{"compound": "Ag2 Ge1 La1 Si1", "space_group": "#107", "method": "rev-vdW-DF2", "electronic DOS in a window of about ±0.2 eV centered on the Fermi energy [states/eV per atom]": 0.260}
{"compound": "Zr3Ti3MgSe2", "space_group": "P-62m", "method": "rev-vdW-DF2", "E_form [eV/atom]": -0.53}
{"compound": "Al2SnSe", "space_group": "I-42d", "system": "+2% biaxial strain in the (110) plane", "method": "DFT (PBEsol)", "remark": "doubtful", "average ε∞": 14.04, "directionally averaged long-wavelength refractive index": 3.747}
{"compound": "Au1 Cs1 K1 P1", "space_group": "#11", "method": "DFT (PBEsol)", "E_form [eV/atom]": -0.46}
{"compound": "TaNb3PN3", "space_group": "Cm", "method": "DFT (PBEsol)", "calculated band-gap energy [eV]": 0.00}
{"compound": "ordered Cd0.6Hg0.4Se", "space_group": "#160", "method": "PET-OMAD-S+D3(BJ) (machine-learned potential)", "remark": "without LO-TO splitting", "highest Γ-point phonon frequency [cm^-1]": 199}
{"compound": "Al3 In1 P3 Sb1", "space_group": "#160", "method": "HISS", "atomic volume [Å^3/atom]": 23.5}
{"compound": "MgLiCuSnS4", "space_group": "I-4", "system": "+3% biaxial strain in the (001) plane", "method": "SevenNet-l3i5 (machine-learned potential)", "strain energy [meV per atom]": 6.438, "mean in-plane stress σ∥ (positive = tensile) [GPa]": 1.540}
{"compound": "Be2Ge2PBiAs2", "space_group": "C2", "method": "r2SCAN meta-GGA", "calculated band-gap energy [eV]": 0.41}
{"compound": "Se1 Si2 Te1 Zr2", "space_group": "#99", "system": "-2% biaxial strain parallel to (110)", "method": "HSE06 hybrid DFT", "lowest Γ-point phonon frequency excluding acoustic modes (imaginary reported as negative) [cm^-1]": 92.47}
{"compound": "CaPbMo2O8", "space_group": "I-4", "method": "r2SCAN meta-GGA", "E_form [eV/atom]": -2.36}
{"compound": "B3 Ca4 La1 O10", "space_group": "#8", "method": "evGW0@r2SCAN", "calculated band-gap energy [eV]": 6.89}